DFT results

orthorhombic TiNbW2Al12 in #69, Ga-for-Al substitution (Ga_Al) (next to 8 Al, 1 Nb, 1 Ti and 2 W), substituted fraction x = 1/24 | r2SCAN+SOC (remark: doubtful: it includes the strain energy of another functional's geometry) | energy of substitution 0.2 eV
beta-germanium nitride, S-for-N substitution (S_N) (site 1 of 2), substituted fraction x = 1/16 | PBE+D3 (remark: doubtful: it includes the strain energy of another functional's geometry) | energy of substitution 2.3 eV
tetragonal Ga3SbS4 in #139, Sn-for-Sb substitution (Sn_Sb), substituted fraction x = 1/4 | PBEsol (remark: doubtful) | energy of substitution -0.5 eV
triclinic Zr8CN7 in #2, O-for-N substitution (O_N) (site 2 of 4), substituted fraction x = 1/14 | r2SCAN | energy of substitution -1.6 eV
trigonal SrGaGeH in #156, Bi-for-Sr substitution (Bi_Sr), substituted fraction x = 1/9 | PBEsol | energy of substitution 3.8 eV
zincblende aluminum phosphide, S-for-P substitution (S_P), substituted fraction x = 1/16 | PBE+D3 | energy of substitution 0.2 eV
fcc silver, Zn at a substitutional site (Zn_Ag), substituted fraction x = 1/27 | SevenNet-0 (machine-learned potential) | energy of substitution -0.1 eV
tetragonal titanium nitride in #139, F-for-N substitution (F_N), doped at 1 in 16, biaxially strained by +0.75% in the (001) plane | PBEsol | energy of substitution -0.4 eV
trigonal Li5In4 in #164, Cd-for-In substitution (Cd_In) (next to 3 In and 11 Li), substituted fraction x = 1/16 | PET-MAD-S 1.6 (machine-learned potential) | energy of substitution 0.2 eV
cubic rubidium auride in #221, Zn-for-Au substitution (Zn_Au), substituted fraction x = 1/16 | r2SCAN (remark: doubtful) | energy of substitution 1.1 eV
trigonal Si2GeSn in #156, Ga-for-Si substitution (Ga_Si) (next to 1 Si and 3 Sn), substituted fraction x = 1/18 | PET-OMat-S (machine-learned potential) | energy of substitution 0.2 eV
InGaSSe, As substituting for S in a sheet, 1 in 9 | PBE (remark: doubtful) | energy of substitution 1.5 eV
orthorhombic Sr2CrO4Cl in #57, Br-for-Cl substitution (Br_Cl), substituted fraction x = 1/4 | PW91 (remark: doubtful: it includes the strain energy of another functional's geometry) | energy of substitution 0.5 eV
KAuF4 in I4/mcm, Se substituting for F, 1 in 16 | PBEsol (remark: doubtful: it includes the strain energy of another functional's geometry) | energy of substitution 3.6 eV
MnP-type CrP in Pnma, Mn substituting for Cr, 1 in 16 | PET-OMat-S (machine-learned potential) | energy of substitution -0.1 eV
cubic Si5Ge3 in #215, Ga-for-Si substitution (Ga_Si) (next to 3 Ge and 1 Si), substituted fraction x = 1/20 | PET-OMAD-S (machine-learned potential) | energy of substitution 0.1 eV